{"compound": "tantalum disilicide", "space_group": "P6₂22", "system": "Cr dopant on a Ta site", "method": "PBEsol on r²SCAN geometries", "atomic magnetic moment of chromium [μ_B]": 0}